Simulation summary

According to DFT (PBEsol), CuO [P42/mmc, No. 131] has an elastic stiffness c13 of 146.0 GPa, an elastic stiffness c33 of 370.6 GPa and an elastic stiffness c44 of 8.60 GPa.
According to DFT (PBE), CaPbF4 [R-3m, No. 166] has an elastic stiffness c13 of 56.77 GPa, an elastic stiffness c33 of 108.2 GPa, an elastic stiffness c44 of 33.04 GPa, a Poisson's ratio νH in the Hill approximation of 0.341, an aggregate compressional wave velocity VP of 4.338 km/s and an isotropic aggregate VS of 2.133 km/s.